Calculated properties

Calculations on a neutral N vacancy (next to 4 Ga) in Ga<sub>3</sub>AlN<sub>2</sub>P<sub>2</sub> (P3m1) (32-atom supercell) with PBEsol yield a mean radial displacement of the defect's first coordination shell (positive outward) of -0.104 angstrom and a greatest distance moved by any host atom of 0.616 angstrom.
With PBEsol, we obtain for the (11-20) surface of TaC (P63/mmc) (5.6 Å film) a work function of 4.13 eV. In the lab, TaC (Fm-3m) shows a work function of 3.7 eV (approximate, in vacuum).